formula & case & method & remark & result \\
\hline
amorphous InGaZnO4 & Ga atom (neighbours O at 1.84, 1.84 and 1.85 Å; nearest metal Ga at 2.98 Å; 1.76 Å from the defect) with the most spin in its sphere at an O vacancy (charge +1; the missing O was bonded to 2 Ga and 1 Zn; nearest metals Ga at 1.8 Å, Ga at 1.8 Å, Zn at 2.4 Å, Ga at 3.9 Å and In at 3.9 Å) & HSE06 on r2SCAN geometries & a learned potential made the glass; this form is never the stable one in HSE06 & atomic s spin population ρ_s in the PAW sphere 0.046 electrons; spin-up minus spin-down p occupancy of the atom's PAW sphere 0.079 electrons; l = 2 spin population in the atom's PAW augmentation sphere 0.013 electrons \\
amorphous Ga2O3 & O atom (neighbours Ga at 1.84 Å (which has 4 O), Ga at 1.86 Å (3 O), Ga at 2.13 Å (5 O); 3.26 Å from the defect) at an O vacancy (charge +1; the missing O was bonded to 2 Ga; nearest metals Ga at 1.8 Å, Ga at 1.9 Å, Ga at 2.6 Å, Ga at 3.6 Å and Ga at 3.6 Å) & LAK on r2SCAN geometries & a learned potential made the glass; the structure isn't a minimum in HSE06; this form is never the stable one in HSE06 & atomic s spin population ρ_s in the PAW sphere 0.002 electrons; spin-up minus spin-down p occupancy of the atom's PAW sphere 0.040 electrons \\